DD-r2SCAN gives a pair made of a phosphorus atom occupying a silicon lattice site and a missing silicon atom in α-quartz SiO₂ (net spin 1 μB at charge 0 and 0 μB at charge -1, in a metastable form at charge 0) (remark: such values missed their lab check) a structural relaxation energy of the q = 0 state from the atomic positions of the q = -1 state of 1.63 eV, a mean number of phonons emitted (Huang–Rhys factor) on relaxing in charge state 0 from the charge -1 geometry of 27, a 1D effective phonon energy ħΩ, charge 0, 0/-1 CCD of 52 meV, a structural relaxation energy of the q = -1 state from the atomic positions of the q = 0 state of 2.05 eV, a mean number of phonons emitted (Huang–Rhys factor) on relaxing in charge state -1 from the charge 0 geometry of 30 and a 1D effective phonon energy ħΩ, charge -1, 0/-1 CCD of 62 meV.
DFT-HSE06 gives a pair made of a magnesium atom occupying a hafnium lattice site and an interstitial hydrogen atom in HfZrO₄ in Pc (net spin 1 μB at charge +2 and 0 μB at charge +1, in a metastable form at charge +1) (remark: from an extrapolated curve; such values missed their lab check) a structural relaxation energy of the q = +2 state from the atomic positions of the q = +1 state of 1.20 eV and a mean number of phonons emitted (Huang–Rhys factor) on relaxing in charge state +2 from the charge +1 geometry of 33.
DD-r2SCAN predicts that a tantalum atom occupying a cadmium lattice site in CdTe (net spin 1 μB at charge +2 and 2 μB at charge +1) (remark: such values missed their lab check) has a structural relaxation energy of the q = +2 state from the atomic positions of the q = +1 state of 0.25 eV, a mean number of phonons emitted (Huang–Rhys factor) on relaxing in charge state +2 from the charge +1 geometry of 17, a 1D effective phonon energy ħΩ, charge +2, +2/+1 CCD of 14 meV, a structural relaxation energy of the q = +1 state from the atomic positions of the q = +2 state of 0.26 eV, a mean number of phonons emitted (Huang–Rhys factor) on relaxing in charge state +1 from the charge +2 geometry of 17 and a 1D effective phonon energy ħΩ, charge +1, +2/+1 CCD of 15 meV.
DFT-HSE06 predicts that Bi on Zr's site in monoclinic ZrO2 in P21/c (net spin 0 μB at charge +1 and 1 μB at charge 0) (remark: one charge is never the lowest (negative U); such values missed their lab check) has a structural relaxation energy of the q = +1 state from the atomic positions of the q = 0 state of 1.03 eV, a mean number of phonons emitted (Huang–Rhys factor) on relaxing in charge state +1 from the charge 0 geometry of 17, a 1D effective phonon energy ħΩ, charge +1, +1/0 CCD of 56 meV, a structural relaxation energy of the q = 0 state from the atomic positions of the q = +1 state of 1.13 eV, a mean number of phonons emitted (Huang–Rhys factor) on relaxing in charge state 0 from the charge +1 geometry of 19 and a 1D effective phonon energy ħΩ, charge 0, +1/0 CCD of 54 meV.
HISS gives an arsenic interstitial in GaAs (net spin 0 μB at charge +1 and 1 μB at charge 0, in a metastable form at charge 0) (remark: from an extrapolated curve; such values missed their lab check) a structural relaxation energy of the q = 0 state from the atomic positions of the q = +1 state of 0.69 eV.
DFT-r2SCAN predicts that a pair made of an indium atom occupying a zinc lattice site and a missing oxygen atom in ZnO (net spin 0 μB at charge +3 and 1 μB at charge +2, in a metastable form at charge +2) (remark: one charge is never the lowest (negative U); the pair isn't bound at some charges; one charge would lose its carrier to a band; such values missed their lab check) has a structural relaxation energy of the q = +3 state from the atomic positions of the q = +2 state of 1.01 eV.
DD-r2SCAN predicts that a pair made of a calcium atom occupying a gallium lattice site and a missing gallium atom in beta-Ga₂O₃ in C2/m (on the Ga site with 4 O neighbours at a mean 1.84 Å and the Ga site with 6 O neighbours at a mean 2.00 Å, net spin 1 μB at charge +1 and 2 μB at charge 0) (remark: the same atoms are lower as another defect; the spin is unsure; may be a broken-symmetry spin state; such values missed their lab check) has a structural relaxation energy of the q = +1 state from the atomic positions of the q = 0 state of 1.37 eV, a mean number of phonons emitted (Huang–Rhys factor) on relaxing in charge state +1 from the charge 0 geometry of 35, a 1D effective phonon energy ħΩ, charge +1, +1/0 CCD of 35 meV, a structural relaxation energy of the q = 0 state from the atomic positions of the q = +1 state of 1.42 eV, a mean number of phonons emitted (Huang–Rhys factor) on relaxing in charge state 0 from the charge +1 geometry of 33 and a 1D effective phonon energy ħΩ, charge 0, +1/0 CCD of 38 meV.
HISS predicts that an oxygen interstitial in ferroelectric orthorhombic HfO₂ (net spin 0 μB at charge 0 and 1 μB at charge -1) (remark: a lower electronic state was found; one charge is never the lowest (negative U); from an extrapolated curve; such values missed their lab check) has a structural relaxation energy of the q = -1 state from the atomic positions of the q = 0 state of 4.51 eV and a mean number of phonons emitted (Huang–Rhys factor) on relaxing in charge state -1 from the charge 0 geometry of 110.
DD-r2SCAN gives F on O's site next to interstitial H in alpha-Al2O3 in R-3c (net spin 1 μB at charge -1 and 0 μB at charge -2, in a metastable form at charge -1) (remark: one charge is never the lowest (negative U); it has rearranged away from the named sites; such values missed their lab check) a structural relaxation energy of the q = -1 state from the atomic positions of the q = -2 state of 2.28 eV, a mean number of phonons emitted (Huang–Rhys factor) on relaxing in charge state -1 from the charge -2 geometry of 56, a 1D effective phonon energy ħΩ, charge -1, -1/-2 CCD of 36 meV, a structural relaxation energy of the q = -2 state from the atomic positions of the q = -1 state of 2.21 eV, a mean number of phonons emitted (Huang–Rhys factor) on relaxing in charge state -2 from the charge -1 geometry of 47 and a 1D effective phonon energy ħΩ, charge -2, -1/-2 CCD of 42 meV.
DD-r2SCAN predicts that a pair made of a chlorine atom occupying a carbon lattice site and an interstitial fluorine atom in 4H-SiC (on the hexagonal site of C, net spin 0 μB at charge 0 and 1 μB at charge -1, in a metastable form at charge 0) (remark: a lower electronic state was found; such values missed their lab check) has a structural relaxation energy of the q = 0 state from the atomic positions of the q = -1 state of 0.63 eV, a mean number of phonons emitted (Huang–Rhys factor) on relaxing in charge state 0 from the charge -1 geometry of 12, a 1D effective phonon energy ħΩ, charge 0, 0/-1 CCD of 47 meV, a structural relaxation energy of the q = -1 state from the atomic positions of the q = 0 state of 0.54 eV, a mean number of phonons emitted (Huang–Rhys factor) on relaxing in charge state -1 from the charge 0 geometry of 11 and a 1D effective phonon energy ħΩ, charge -1, 0/-1 CCD of 44 meV.
DFT-HSE06 gives a pair made of substitutional bismuth and substitutional antimony in Si (net spin 1 μB at charge +1 and 0 μB at charge 0) (remark: it has rearranged away from the named sites; the pair isn't bound at some charges; such values missed their lab check) a structural relaxation energy of the q = +1 state from the atomic positions of the q = 0 state of 0.43 eV.
HISS gives a magnesium atom occupying a copper lattice site in cuprite (Cu₂O) (net spin 1 μB at charge 0 and 0 μB at charge -1, in a metastable form at charge -1) (remark: it has rearranged away from the named sites; from an extrapolated curve; such values missed their lab check) a structural relaxation energy of the q = -1 state from the atomic positions of the q = 0 state of 0.70 eV.
DFT-HSE06 gives a pair made of an arsenic atom occupying a nitrogen lattice site and an arsenic atom occupying a nitrogen lattice site in GaN (net spin 1 μB at charge +1 and 0 μB at charge 0) (remark: such values missed their lab check) a structural relaxation energy of the q = +1 state from the atomic positions of the q = 0 state of 0.54 eV, a mean number of phonons emitted (Huang–Rhys factor) on relaxing in charge state +1 from the charge 0 geometry of 21, a 1D effective phonon energy ħΩ, charge +1, +1/0 CCD of 21 meV, a structural relaxation energy of the q = 0 state from the atomic positions of the q = +1 state of 0.64 eV, a mean number of phonons emitted (Huang–Rhys factor) on relaxing in charge state 0 from the charge +1 geometry of 23 and a 1D effective phonon energy ħΩ, charge 0, +1/0 CCD of 23 meV.
DD-r2SCAN predicts that a cadmium atom occupying a germanium lattice site in rutile GeO₂ in P4₂/mnm (net spin 2 μB at charge 0 and 1 μB at charge -1) (remark: such values missed their lab check) has a structural relaxation energy of the q = 0 state from the atomic positions of the q = -1 state of 0.71 eV, a mean number of phonons emitted (Huang–Rhys factor) on relaxing in charge state 0 from the charge -1 geometry of 9.9, a 1D effective phonon energy ħΩ, charge 0, 0/-1 CCD of 62 meV, a structural relaxation energy of the q = -1 state from the atomic positions of the q = 0 state of 0.76 eV, a mean number of phonons emitted (Huang–Rhys factor) on relaxing in charge state -1 from the charge 0 geometry of 10 and a 1D effective phonon energy ħΩ, charge -1, 0/-1 CCD of 66 meV.
HISS gives C on Si's site in β-Si3N4 in P63/m (net spin 0 μB at charge -2 and 1 μB at charge -3) (remark: one charge is never the lowest (negative U); from an extrapolated curve; such values missed their lab check) a structural relaxation energy of the q = -3 state from the atomic positions of the q = -2 state of 3.48 eV.
HISS gives Bi on La's site in hexagonal La2O3 in P-3m1 (net spin 0 μB at charge 0 and 1 μB at charge -1, in a metastable form at charge 0) (remark: one charge is never the lowest (negative U); from an extrapolated curve; such values missed their lab check) a structural relaxation energy of the q = -1 state from the atomic positions of the q = 0 state of 1.72 eV and a mean number of phonons emitted (Huang–Rhys factor) on relaxing in charge state -1 from the charge 0 geometry of 67.
DFT-r2SCAN predicts that a divacancy (V2) in diamond (C) (net spin 0 μB at charge +2 and 1 μB at charge +1) (remark: one charge would lose its carrier to a band; such values missed their lab check) has a structural relaxation energy of the q = +2 state from the atomic positions of the q = +1 state of 0.08 eV, a mean number of phonons emitted (Huang–Rhys factor) on relaxing in charge state +2 from the charge +1 geometry of 1.2, a 1D effective phonon energy ħΩ, charge +2, +2/+1 CCD of 70 meV, a structural relaxation energy of the q = +1 state from the atomic positions of the q = +2 state of 0.09 eV, a mean number of phonons emitted (Huang–Rhys factor) on relaxing in charge state +1 from the charge +2 geometry of 1.2 and a 1D effective phonon energy ħΩ, charge +1, +2/+1 CCD of 71 meV.
DD-r2SCAN predicts that a rhenium atom occupying an indium lattice site in InP (net spin 2 μB at charge +2 and 1 μB at charge +1) (remark: such values missed their lab check) has a structural relaxation energy of the q = +2 state from the atomic positions of the q = +1 state of 0.10 eV, a mean number of phonons emitted (Huang–Rhys factor) on relaxing in charge state +2 from the charge +1 geometry of 5.1, a 1D effective phonon energy ħΩ, charge +2, +2/+1 CCD of 17 meV, a structural relaxation energy of the q = +1 state from the atomic positions of the q = +2 state of 0.11 eV, a mean number of phonons emitted (Huang–Rhys factor) on relaxing in charge state +1 from the charge +2 geometry of 5.1 and a 1D effective phonon energy ħΩ, charge +1, +2/+1 CCD of 18 meV.
HISS gives a pair made of an aluminum atom occupying a gallium lattice site and a missing gallium atom in InGaZnO₄ in P2/m (with its cations ordered, net spin 0 μB at charge -1 and 1 μB at charge -2, in a metastable form at charge -1) (remark: one charge is never the lowest (negative U); a lower electronic state was found; from an extrapolated curve; such values missed their lab check) a structural relaxation energy of the q = -2 state from the atomic positions of the q = -1 state of 5.21 eV.
DD-r2SCAN predicts that a manganese atom occupying a titanium lattice site in rutile TiO₂ in P4₂/mnm (net spin 4 μB at charge -1 and 5 μB at charge -2) (remark: depends on the cell's size; such values missed their lab check) has a structural relaxation energy of the q = -1 state from the atomic positions of the q = -2 state of 1.22 eV, a mean number of phonons emitted (Huang–Rhys factor) on relaxing in charge state -1 from the charge -2 geometry of 26, a 1D effective phonon energy ħΩ, charge -1, -1/-2 CCD of 42 meV and a 1D effective phonon energy ħΩ, charge -2, -1/-2 CCD of 38 meV.
DFT-r2SCAN gives a silver atom occupying an indium lattice site in cubic In₂O₃ (on the In site with 6 O neighbours at a mean 2.18 Å, net spin 1 μB at charge +1 and 0 μB at charge 0, in a metastable form at charge 0) (remark: a lower electronic state was found; such values missed their lab check) a structural relaxation energy of the q = +1 state from the atomic positions of the q = 0 state of 0.69 eV, a mean number of phonons emitted (Huang–Rhys factor) on relaxing in charge state +1 from the charge 0 geometry of 18, a 1D effective phonon energy ħΩ, charge +1, +1/0 CCD of 32 meV, a structural relaxation energy of the q = 0 state from the atomic positions of the q = +1 state of 0.79 eV, a mean number of phonons emitted (Huang–Rhys factor) on relaxing in charge state 0 from the charge +1 geometry of 22 and a 1D effective phonon energy ħΩ, charge 0, +1/0 CCD of 29 meV.
HISS gives N on O's site in rhombohedral LaAlO3 in R-3c (net spin 1 μB at charge 0 and 0 μB at charge -1) (remark: such values missed their lab check) a structural relaxation energy of the q = 0 state from the atomic positions of the q = -1 state of 1.12 eV, a mean number of phonons emitted (Huang–Rhys factor) on relaxing in charge state 0 from the charge -1 geometry of 30, a 1D effective phonon energy ħΩ, charge 0, 0/-1 CCD of 31 meV, a structural relaxation energy of the q = -1 state from the atomic positions of the q = 0 state of 1.17 eV, a mean number of phonons emitted (Huang–Rhys factor) on relaxing in charge state -1 from the charge 0 geometry of 31 and a 1D effective phonon energy ħΩ, charge -1, 0/-1 CCD of 32 meV.
DD-r2SCAN gives an oxygen atom occupying an arsenic lattice site in AlAs (net spin 0 μB at charge +1 and 1 μB at charge 0) (remark: such values missed their lab check) a structural relaxation energy of the q = +1 state from the atomic positions of the q = 0 state of 0.56 eV, a mean number of phonons emitted (Huang–Rhys factor) on relaxing in charge state +1 from the charge 0 geometry of 24, a 1D effective phonon energy ħΩ, charge +1, +1/0 CCD of 23 meV, a structural relaxation energy of the q = 0 state from the atomic positions of the q = +1 state of 0.42 eV, a mean number of phonons emitted (Huang–Rhys factor) on relaxing in charge state 0 from the charge +1 geometry of 16 and a 1D effective phonon energy ħΩ, charge 0, +1/0 CCD of 25 meV.
DFT-r2SCAN gives a tin atom occupying an yttrium lattice site in cubic Y₂O₃ in Ia3̄ (on the Y site with 6 O neighbours at a mean 2.28 Å, net spin 0 μB at charge +1 and 1 μB at charge 0) (remark: one charge is never the lowest (negative U); such values missed their lab check) a structural relaxation energy of the q = +1 state from the atomic positions of the q = 0 state of 1.41 eV, a mean number of phonons emitted (Huang–Rhys factor) on relaxing in charge state +1 from the charge 0 geometry of 24, a 1D effective phonon energy ħΩ, charge +1, +1/0 CCD of 55 meV and a 1D effective phonon energy ħΩ, charge 0, +1/0 CCD of 41 meV.